r²SCAN+rVV10, from the optical spectrum gives orthorhombic SrNiIn4 (Cmcm) a plasma energy of the free electrons of 4.97 eV.
r²SCAN, for the best-conducting or the mean polarisation predicts that rhombohedral Ti5Ga2C3 (R-3m) has an energy of the lowest plasmon for the best-conducting or the mean polarisation of 16.77 eV.
r²SCAN+rVV10 predicts that tetragonal Li3PH2 (P4mm) has a formation energy of -0.5 eV per atom.
r2SCAN predicts that orthorhombic Ti3N2H (Immm) has a phonon-limited resistivity at 300 K along the best direction of 15.07 μΩ cm, a ratio of the highest to the lowest resistivity by direction of 3.16, a phonon-limited resistivity at 77 K by Ziman's formula in r2SCAN of 1.99 μΩ cm, a rise of the phonon-limited resistivity with temperature at 300 K in r2SCAN of 0.452 % per K, a Drude lifetime of the electrons at 300 K in r2SCAN of 10.2 fs and a plasma energy in r2SCAN of 4.23 eV.